rhombohedral ordered Mg$_{0.5}$Hg$_{0.5}$O (R$\bar{3}$m), Vac$_{Hg}$; r2SCAN with HSE06 band edges; double acceptor level (-2/-1) above E$_{v}$ 2.55 eV; double acceptor level (-2/-1) below E$_{c}$ 0.66 eV
HfO2 (Pca21), Sc on Hf's site; HSE (remark: the host may rearrange around Sc_Hf(+1)); donor level (0/+1) above E$_{v}$ 0.51 eV; donor level (0/+1) below E$_{c}$ 5.58 eV
WSb2O6 (P-1), F on O's site, site 2i at 0.27 0.4 0.81; r2SCAN with HSE06 band edges (remark: further charges may be stable); donor level (0/+1) above E$_{v}$ 2.43 eV; donor level (0/+1) below E$_{c}$ 0.01 eV
orthorhombic BaCaZnP$_{2}$ (Cmc2$_{1}$), La$_{Ba}$; r2SCAN+rVV10 with HSE06 band edges; donor level (0/+1) above E$_{v}$ 1.18 eV; donor level (0/+1) below E$_{c}$ 0.02 eV
La3CuO2S3 (Pnma), Mg on Cu's site; r2SCAN with HSE06 band edges; donor level (0/+1) above E$_{v}$ 1.79 eV; donor level (0/+1) below E$_{c}$ 0.03 eV
orthorhombic Sr$_{2}$LaGaO$_{5}$ (Fmmm), Vac$_{O}$, Wyckoff 8e, x = 0.25, y = 0.25, z = 0; r2SCAN with HSE06 band edges (remark: further charges may be stable); double donor level (+1/+2) above E$_{v}$ 3.43 eV; double donor level (+1/+2) below E$_{c}$ 1.56 eV; donor level (0/+1) above E$_{v}$ 4.33 eV; donor level (0/+1) below E$_{c}$ 0.66 eV
Zn2YLaAs2O2 (P4mm), Mg_La; r2SCAN with HSE06 band edges; acceptor level (-1/0) above E$_{v}$ 0.01 eV; acceptor level (-1/0) below E$_{c}$ 1.56 eV
CdInPSe (R3m), P vacancy; DD-RSH-CAM (remark: further charges may be stable); transition level (+1/+3) above E$_{v}$ 0.63 eV; transition level (+1/+3) below E$_{c}$ 0.93 eV; transition level (-1/+1) above E$_{v}$ 1.21 eV; transition level (-1/+1) below E$_{c}$ 0.35 eV